Calculated properties

H impurity at the hcp Ru (11-22)[1-100] symmetric tilt GB, interstitial, 4.23 solute atoms per nm² by LAK + Landauer transport (remark: the same calculation in r2SCAN missed its lab check on pure metals' clean boundaries; may not be converged) => excess specific resistance relative to the clean boundary 0.005 fΩ m², RA product 0.398 fΩ m², mean electron reflection probability 40.1 %, ballistic Landauer conductance per unit area 1.008 ×10¹⁵ S/m²
intermediate in the aqueous cleavage of the Si-Cl bond of Si(OSiH3)(OH)2-Cl (a cluster model of SiO2 with leftover Cl) by acid hydrolysis with H3O⁺, 3 further explicit waters, etchant at 1 mol/L, associative path; at this point: adduct by B3LYP-D4/C-PCM => Si-Cl bond distance (bond to the leaving group) 2.315 Å
hydroxylated (101) surface of α-cristobalite SiO2, 4.9 OH nm⁻², all single silanols, reaction O-Mo(NtBu)2(NMe2)* + H → O-Mo(NtBu)2(NMeCH2)* + H2 (hydrogen abstraction by a radical; following O-H* + Mo(NtBu)2(NMe2)2 → O-Mo(NtBu)2(NMe2)* + HNMe2; the grafted Mo is bonded to one O of the surface), 1.63 nm² cell by rev-vdW-DF2//r2SCAN+rVV10 (remark: not checked against measurements) => ΔE_ads before reaction (negative if bound) -0.09 eV, net reaction energy including product desorption, from separated reactants to separated products -0.93 eV, ΔE_rxn from the separated reactants to the adsorbed products, prior to desorption -0.99 eV, desorption energy of the gas-phase product 0.05 eV
a shorted capacitor of polar (Pca21) Hf0.5Zr0.5O2 (001) between W(110) electrodes, 8 cation planes thick, ordered alloy, bcc W strained to fit the film, abrupt single-domain model, polarization counted from cubic fluorite, with Ti in place of all the outermost cations at its top interface, polarized toward the top interface, at the interface that the polarization points away from by r2SCAN+rVV10 (remark: not checked against measurements) => d_int (last cation plane of the film to first plane of the electrode) 2.81 Å, out-of-plane buckling of the electrode's atomic layer adjacent to the film 0.22 Å, QTAIM charge per unit area on the closer half of the electrode 3.26 e/nm², average atoms-in-molecules (AIM) charge q(O) of the film's outermost oxygen -1.25 e, furthest extent of the film's oxygen beyond its last cation layer towards the electrode 1.50 Å
hydroxylated m-HfO2(-111) slab with 2.3 singly coordinated and 2.3 bridge-bonded OH groups per nm² of surface, C atom (bonded to H, 2 C and Ru; one of 5 alike) of intact adsorbed (2,4-dimethylpentadienyl)(ethylcyclopentadienyl)ruthenium, coverage 0.76 per nm² by r2SCAN ΔSCF on r2SCAN+rVV10 geometries (remark: not checked against measurements) => core-level C 1s binding-energy shift (relative to C bonded to H, 2 C and Ru in gaseous Ru(EtCp)(dmpd), 1.43, 1.43 and 2.19 Å from its heavy neighbours) 0.03 eV, initial-state part of the C 1s shift (relative to C bonded to H, 2 C and Ru in gaseous Ru(EtCp)(dmpd), 1.43, 1.43 and 2.19 Å from its heavy neighbours) 0.81 eV, final-state (screening) part of the C 1s shift (relative to C bonded to H, 2 C and Ru in gaseous Ru(EtCp)(dmpd), 1.43, 1.43 and 2.19 Å from its heavy neighbours) -0.78 eV
one Zn atom on free-standing monolayer 1T-ZrS2 with two S vacancies, one in each face and as close as they can be, where it lands by r2SCAN+rVV10 (remark: this method missed its lab check) => atom-to-midplane distance of the sheet 1.50 Å
RuSi (space group Pm-3m), freestanding 0.82-nm-thick (110)-oriented thin film, 4 atomic layers, 300 K, current along [001] by r2SCAN (remark: not checked against measurements) => G_ball/W 8.66 G₀/nm, ballistic electrical conductance divided by cross-section area 0.814 ×10¹⁵ S/m², area-normalized ballistic conductance relative to bulk 1.88, CRTA conductivity divided by the bulk value at identical τ 1.17
Os2Al3 (space group I4/mmm), randomly distributed Os_Al substitutional defects, 6.0 per 100 lattice sites, or 10% of the Al sites, begun with parallel moments by LDA on PBEsol geometries => density of states at the Fermi level 0.45 states/(eV atom)
Mo_W point defect in suspended monolayer 2H-WS2 by rev-vdW-DF2 (remark: not checked against measurements) => neutral formation energy with elemental references body-centred cubic molybdenum and tungsten -0.21 eV
Ni(cyclo[CCHCHCHCH]) adsorbed on Al/Ni-terminated NiAl(110) precovered with 3.2 I per nm², 0.94 nm² cell by RPBE//rev-vdW-DF2 (remark: the same calculation in rev-vdW-DF2 missed its lab check on clean surfaces; it binds differently on the clean surface) => ΔΔE_ads vs. clean surface (positive = weaker binding) 0.30 eV
the gas-phase dissociative electron attachment e⁻ + OsS3 → OsS2 + S⁻ by r2SCAN-D4//ωB97X-D3(BJ) (remark: not checked against measurements) => minimum energy thermochemically required for the reaction at 0 K 2.94 eV
aqueous cleavage of the Si-O bond of Si(CH(CH3)2)(OH)2-OSiH3 (a cluster model of a low-k film or a silane's monolayer) by HF2⁻, 3 further explicit waters, etchant at 1 mol/L, associative path by ωB97M-V/C-PCM//B3LYP-D4 (remark: this method missed its lab check) => reactant-complex free energy at 25 °C, referenced to the free reactants 12.2 kJ/mol, relative Gibbs energy of TS1 (Si-F formation, 25 °C, separated reactants taken as zero) 63.9 kJ/mol, Gibbs free energy of the intermediate (adduct) relative to the separated reactants at 25 °C 53.1 kJ/mol, ΔG_TS2 (Si-O breaking + H transfer, T = 25 °C, relative to the free reactants) 58.5 kJ/mol, Gibbs energy ΔG of the post-reactive complex relative to the reactants at infinite separation (25 °C) 19.0 kJ/mol